Computed values

- LiLu2O3H (Immm): HSE06 electron effective mass 0.42 m_0